| Compound | Case | Method | Remark | Result |
|---|---|---|---|---|
| amorphous InGaO_x (In/Ga = 1/2) | O vacancy holding one H (charge 0; as H on metal; the missing O was bonded to 3 Ga; nearest metals Ga at 1.6 Å, Ga at 2.2 Å, Ga at 2.6 Å, Ga at 2.8 Å and Ga at 3.1 Å) | r2SCAN | not checked against measurements; a learned potential made the glass; this form is never the stable one in HSE06 | standard deviation of the whole ESR pattern from In, Ga and H hyperfine splittings 196.2 mT; standard deviation of the whole ESR pattern from In, Ga and H hyperfine splittings (without the nucleus that adds most) 56.6 mT; participation ratio of the spin (as a share of a cell of about 180 atoms) 0.043 |
| amorphous phase of In-Ga-Zn-O with 3:2:1 cation stoichiometry | O vacancy holding one H (charge 0; as H on metal; the missing O was bonded to 1 In, 1 Ga and 2 Zn; nearest metals Zn at 1.9 Å, Ga at 1.9 Å, Zn at 2.4 Å, In at 2.4 Å and Ga at 2.6 Å) | LAK on r²SCAN geometries | not checked against measurements; a learned potential made the glass; this form is never the stable one in HSE06 | standard deviation of the whole ESR pattern from In, Ga and H hyperfine splittings 78.4 mT; standard deviation of the whole ESR pattern from In, Ga and H hyperfine splittings (without the nucleus that adds most) 5.5 mT; participation ratio of the spin (as a share of a cell of about 170 atoms) 0.038 |
| amorphous phase of In-Ga-Zn-O with 1:2:1 cation stoichiometry | O vacancy with one H 3.4 Å away (charge 0; as H on metal; the missing O was bonded to 1 In, 2 Ga and 1 Zn; the metals nearest to the vacant site are In at 1.8 Å, Zn at 2.0 Å, Ga at 2.5 Å, Ga at 3.2 Å and Ga at 3.3 Å) | r2SCAN | not checked against measurements; a learned potential made the glass; this form is never the stable one in HSE06 | standard deviation of the whole ESR pattern from In, Ga and H hyperfine splittings 516.8 mT; standard deviation of the whole ESR pattern from In, Ga and H hyperfine splittings (without the nucleus that adds most) 6.6 mT; participation ratio of the spin (as a share of a cell of about 170 atoms) 0.030 |
| amorphous phase of In-Ga-Zn-O with 1:1:4 cation stoichiometry | O vacancy with one H 2.3 Å away (charge 0; as H on metal; the missing O was bonded to 1 In and 3 Zn; the metals nearest to the vacant site are Zn at 1.7 Å, Zn at 1.8 Å, Zn at 1.8 Å, In at 2.3 Å and Ga at 3.6 Å) | HSE06 on r²SCAN geometries | not checked against measurements; a learned potential made the glass; it may ionize in a larger cell; this form is never the stable one in HSE06 | standard deviation of the whole ESR pattern from In, Ga and H hyperfine splittings 15.1 mT; standard deviation of the whole ESR pattern from In, Ga and H hyperfine splittings (without the nucleus that adds most) 8.7 mT; participation ratio of the spin (as a share of a cell of about 160 atoms) 0.067 |
| amorphous InGaO_x (In/Ga = 1/1) | O vacancy with one H 3.1 Å away (charge 0; as H on metal; the missing O was bonded to 1 In and 2 Ga; the metals nearest to the vacant site are Ga at 1.9 Å, Ga at 2.2 Å, In at 2.2 Å, Ga at 2.6 Å and Ga at 3.5 Å) | HSE06 on r²SCAN geometries | not checked against measurements; a learned potential made the glass; it may ionize in a larger cell; this form is never the stable one in HSE06 | standard deviation of the whole ESR pattern from In, Ga and H hyperfine splittings 96.8 mT; standard deviation of the whole ESR pattern from In, Ga and H hyperfine splittings (without the nucleus that adds most) 59.8 mT; participation ratio of the spin (as a share of a cell of about 180 atoms) 0.033 |
| a-InGaZnO4 at a low density of 5.53 g/cm³ | O vacancy holding one H (charge 0; as H on metal; the missing O was bonded to 2 In and 1 Ga; nearest metals In at 1.7 Å, In at 2.1 Å, Ga at 2.9 Å, Zn at 3.0 Å and Ga at 3.1 Å) | r2SCAN | not checked against measurements; a learned potential made the glass; it may ionize in a larger cell; this form is never the stable one in HSE06 | standard deviation of the whole ESR pattern from In, Ga and H hyperfine splittings 456.8 mT; standard deviation of the whole ESR pattern from In, Ga and H hyperfine splittings (without the nucleus that adds most) 12.3 mT; participation ratio of the spin (as a share of a cell of about 170 atoms) 0.038 |
| amorphous GaZnO_x (Ga/Zn = 1/1) | O vacancy (charge +1) | r2SCAN | not checked against measurements; a learned potential made the glass; such forms are almost never the stable ones; some sites may ionize in a larger cell; some sites aren't minima in HSE06 | standard deviation of the whole ESR pattern from In, Ga and H hyperfine splittings (mean over 37 sites) 66.0 mT; standard deviation of the whole ESR pattern from In, Ga and H hyperfine splittings (lowest of 37 sites) 2.7 mT; standard deviation of the whole ESR pattern from In, Ga and H hyperfine splittings (highest of 37 sites) 166.9 mT; scatter (1σ) of the standard deviation of the whole ESR pattern from In, Ga and H hyperfine splittings (over 37 sites) 42.6 mT |
| amorphous In-Ga-Zn oxide (In:Ga:Zn = 1:3:2) | O vacancy with one H 3.9 Å away (charge 0; as H on metal; the missing O was bonded to 2 Ga and 1 Zn; the metals nearest to the vacant site are Zn at 1.4 Å, Ga at 1.9 Å, Ga at 2.3 Å, Zn at 3.1 Å and Zn at 3.7 Å) | HSE06 on r²SCAN geometries | not checked against measurements; a learned potential made the glass; this form is never the stable one in HSE06 | standard deviation of the whole ESR pattern from In, Ga and H hyperfine splittings 58.1 mT; standard deviation of the whole ESR pattern from In, Ga and H hyperfine splittings (without the nucleus that adds most) 3.9 mT; participation ratio of the spin (as a share of a cell of about 170 atoms) 0.037 |
| Ga2O3 (amorphous) | O vacancy holding one H (charge 0; as H on metal; the missing O was bonded to 3 Ga; nearest metals Ga at 1.9 Å, Ga at 2.2 Å, Ga at 2.3 Å, Ga at 3.0 Å and Ga at 3.5 Å) | LAK on r²SCAN geometries | not checked against measurements; a learned potential made the glass; this form is never the stable one in HSE06 | standard deviation of the whole ESR pattern from In, Ga and H hyperfine splittings 179.8 mT; standard deviation of the whole ESR pattern from In, Ga and H hyperfine splittings (without the nucleus that adds most) 7.6 mT; participation ratio of the spin (as a share of a cell of about 180 atoms) 0.020 |
| amorphous InZnO_x (In/Zn = 2/1) | O vacancy with one H 3.6 Å away (charge 0; as H on metal; the missing O was bonded to 3 In; the metals nearest to the vacant site are In at 2.0 Å, In at 2.0 Å, In at 2.7 Å, In at 3.4 Å and In at 3.5 Å) | LAK on r²SCAN geometries | not checked against measurements; a learned potential made the glass; it may ionize in a larger cell; this form is never the stable one in HSE06 | standard deviation of the whole ESR pattern from In, Ga and H hyperfine splittings 268.1 mT; standard deviation of the whole ESR pattern from In, Ga and H hyperfine splittings (without the nucleus that adds most) 63.3 mT; participation ratio of the spin (as a share of a cell of about 170 atoms) 0.052 |
| amorphous Ga-Zn oxide (Ga:Zn = 5:1) | O vacancy holding one H (charge 0; as H on metal; the missing O was bonded to 3 Ga; nearest metals Ga at 2.0 Å, Ga at 2.0 Å, Ga at 2.1 Å, Ga at 3.2 Å and Ga at 3.4 Å) | LAK on r²SCAN geometries | not checked against measurements; a learned potential made the glass; it may ionize in a larger cell; this form is never the stable one in HSE06 | standard deviation of the whole ESR pattern from In, Ga and H hyperfine splittings 177.4 mT; standard deviation of the whole ESR pattern from In, Ga and H hyperfine splittings (without the nucleus that adds most) 14.7 mT; participation ratio of the spin (as a share of a cell of about 170 atoms) 0.023 |
| amorphous GaZnO_x (Ga/Zn = 2/1) | O vacancy holding two H (charge +1; as H2; the missing O was bonded to 2 Ga and 2 Zn; nearest metals Ga at 2.2 Å, Ga at 2.3 Å, Zn at 2.3 Å, Zn at 2.4 Å and Zn at 3.4 Å) | LAK on r²SCAN geometries | not checked against measurements; a learned potential made the glass; this form is never the stable one in HSE06 | standard deviation of the whole ESR pattern from In, Ga and H hyperfine splittings 50.7 mT; standard deviation of the whole ESR pattern from In, Ga and H hyperfine splittings (without the nucleus that adds most) 5.7 mT; participation ratio of the spin (as a share of a cell of about 170 atoms) 0.056 |